First-principles data

Sc3RuCoAlGa3 in P-6 was studied in r2SCAN+rVV10, where its near-Fermi-level density of states (DOS, window half-width ≈ 0.4 eV) equals 0.539 states/eV per atom.
Within SCAN0, Ga6AlInAs6Sb2 in Pm is found to have a theoretical energy gap of 1.23 eV.
Ti5NbIr6 in Immm was studied in HSE06, where its theoretical energy gap equals 0.00 eV.
An Er-on-Dy substitution in DyNi4Cd in F-43m (substitution level 1/4) was studied in PBEsol (remark: not the ground state), where its length of lattice vector a equals 6.904 Å, its average distance from the dopant site to its 16 nearest neighbors equals 2.896 Å and its per-atom volume change ΔV/V_0 equals -0.093 %.
A Si-on-Al substitution (next to 8 Ir) in Ir4PtAl5 in P4/mmm (substitution level 1/20) was studied in SG4, where its near-Fermi-level density of states (DOS, window half-width ≈ 0.4 eV) equals 0.223 states/eV per atom.
Within r2SCAN+rVV10, TaNbW4 in P-1 is found to have a volume per atom of 16.4 Å^3/atom.
Within HSE06, neutral interstitial Ba in BaPtGa in P213 (cell size N_atoms = 24) is found to have a near-Fermi-level density of states (DOS, window half-width ≈ 0.4 eV) of 0.401 states/eV per atom.
A neutral missing Al atom in LaCuAlSi2 in I-4m2 (pure-element reservoirs, 25-atom supercell) was studied in SG4 (remark: doubtful: it includes the strain energy of another functional's geometry), where its defect formation energy equals 0.93 eV.